Computed values

RPBE//r2SCAN+rVV10 gives the reaction Ru(EtCp)2 → Ru(EtCp)* + EtCp* (dissociative adsorption) on clean iridium (111) surface (surface cell area 1.02 nm²) (remark: r2SCAN+rVV10 missed its lab check on barriers; a higher saddle may lie on the way; crowded by its periodic images) a saddle-point energy relative to the separated reactants of 2.35 eV and a barrier of the reverse reaction, largest rise from a local minimum to a saddle point of 2.20 eV.
PBE0-D3(BJ) on r2SCAN+rVV10 geometries predicts that the reaction Ge-Se + HCl → Ge-Cl + H-Se of one molecule with one Ge-Se bond in amorphous GeSe2 (at one 2.5 Å bond picked for a low transition state, with the attacked Ge bonded to 3 Se, and the leaving Se to 2 Ge at an angle of 93° to the bond) (remark: barely checked against measurements; a learned potential made the glass; probably about 0.2 eV too low, to judge by coupled cluster on molecules) has an E$_{TS}$ (vs. free gas + empty glass) of 0.17 eV and a ΔE‡ relative to the molecule's lowest minimum beside the bond of 0.61 eV.
PBE0-D3(BJ) on r2SCAN+rVV10 geometries predicts that the reaction Si-H + HCl → Si-Cl + H2 of one molecule with one Si-H bond in hydrogenated amorphous silicon, with 10% H (modelled as H12Si108) (at one 1.5 Å bond picked for a low product, with the attacked Si bonded to 1 H and 3 Si, and the leaving H to 1 Si) (remark: barely checked against measurements; a learned potential made the glass; some cells of the glass have a lower form; probably about 0.2 eV too low, to judge by coupled cluster on molecules) has an E$_{TS}$ (vs. free gas + empty glass) of 1.01 eV.
r2SCAN on r2SCAN+rVV10 geometries gives the reaction Si-N + CH3OH → Si-OCH3 + H-N of one molecule with one Si-N bond in amorphous Si2N2O (at one 1.74 Å bond picked for a low product, with the attacked Si bonded to 1 O and 3 N, and the leaving N to 3 Si at angles of 115° and 121° to the bond) (remark: barely checked against measurements; a learned potential made the glass; probably about 0.2 eV too low, to judge by coupled cluster on molecules; the attacked bond doesn't fully break) an E$_{TS}$ (vs. free gas + empty glass) of 2.09 eV.
r2SCAN on r2SCAN+rVV10 geometries gives the reaction Si-CH3 + CH3OH → Si-OCH3 + CH4 of one molecule with one Si-CH3 bond in OSG (SiCOH) with one methyl group per Si atom (modeled as Si$_{22}$C$_{22}$O$_{33}$H$_{66}$) (single typical site: bond length 1.84 Å, Si under attack with 3 O and 1 C neighbors, departing C with 3 H and 1 Si neighbors and angles to the bond of 110°, 111° and 112°) (remark: barely checked against measurements; the glass is a bond-switching model; probably about 0.2 eV too low, to judge by coupled cluster on molecules) an E$_{TS}$ (vs. free gas + empty glass) of 2.13 eV and a ΔE‡ relative to the molecule's lowest minimum beside the bond of 1.87 eV.
rev-vdW-DF2 on r2SCAN+rVV10 geometries predicts that the reaction Si-O + HBr → Si-Br + H-O of one molecule with one Si-O bond in Si$_4$O$_5$N$_2$ (amorphous) (for one representative 1.66 Å Si–O bond, attacked Si coordinated by 3 O and 1 N, leaving O by 2 Si, Si–O–Si angle 93°) (remark: barely checked against measurements; a learned potential made the glass; probably about 0.2 eV too low, to judge by coupled cluster on molecules; the attacked bond doesn't fully break) has an E$_{TS}$ (vs. free gas + empty glass) of 2.06 eV and a ΔE‡ relative to the molecule's lowest minimum beside the bond of 0.68 eV.
HSE06-D3(BJ)//r2SCAN+rVV10 predicts that the etch step (*Ge)GeCl3 + Br(g) → *Ge• + GeBrCl3(g) (Br• breaking the last Ge-Ge back bond; once the site has reacted with 2 Cl2) on Ge(100) 2×1 with both atoms of every dimer bearing one Cl (surface unit cell of 1.28 nm²) (remark: this method missed its lab check on barriers; includes the strain of a crowded layer; semilocal DFT tends to lower or remove radicals' barriers; without the halogen atom's spin-orbit coupling) has a transition-state energy vs. reactants at infinite separation of 0.29 eV.
rev-vdW-DF2 on r2SCAN+rVV10 geometries gives the reaction Si-O + NH3 → Si-NH2 + H-O of one molecule with one Si-O bond in Hf$_2$Si$_2$O$_5$N$_2$ (amorphous) (at one 1.61 Å bond picked for a low product, with the attacked Si bonded to 3 O and 1 N, and the leaving O to 1 Si and 1 Hf at an angle of 97° to the bond) (remark: barely checked against measurements; a learned potential made the glass; probably about 0.2 eV too low, to judge by coupled cluster on molecules; the search is unsure in glasses with a metal; the highest of 2 saddles) an E$_{TS}$ (vs. free gas + empty glass) of 1.07 eV.